GaAlB2AsP3 [Pm] / r2SCAN meta-GGA / ΔE_f: -0.3 eV atom⁻¹
AlCuCOCl4 [P-1, no. 2] / MACE-MPA-0+D3(BJ) (machine-learned potential) (remark: doubtful) / ΔE_f: -1.2 eV atom⁻¹
In4NPAs2 [I-4, no. 82] / PET-OMAD-S+D3(BJ) (machine-learned potential) / ΔE_f: -0.1 eV atom⁻¹
Al2ZnNiIr2Zr3 [Amm2, no. 38] / HSE06 hybrid DFT / ΔE_f: -0.9 eV atom⁻¹
Cu3Mg2Ca [P4/mmm, no. 123] / PET-OMat-S (machine-learned potential) / ΔE_f: -0.1 eV atom⁻¹
Ir2GaAl [P4/mmm] / vdW-DF-cx / ΔE_f: -0.7 eV atom⁻¹
NiPt5Rh2 [I4/mmm] / r2SCAN meta-GGA / ΔE_f: 0.0 eV atom⁻¹
Au4Pt5 [I4/mmm, no. 139] / PET-OMat-S (machine-learned potential) / ΔE_f: 0.0 eV atom⁻¹
CdAg2GeTe4 [I-42m, no. 121] / r2SCAN+SOC (remark: doubtful: it includes the strain energy of another functional's geometry) / ΔE_f: -0.2 eV atom⁻¹
PdCa2O4 [Cmmm, no. 65] / AM05 / ΔE_f: -1.9 eV atom⁻¹
ZnCo2ZrHf [Imm2, no. 44] / HSE06 hybrid DFT / ΔE_f: -0.1 eV atom⁻¹
Au2NbCd [P4/mmm, no. 123] / r2SCAN+rVV10 / ΔE_f: -0.2 eV atom⁻¹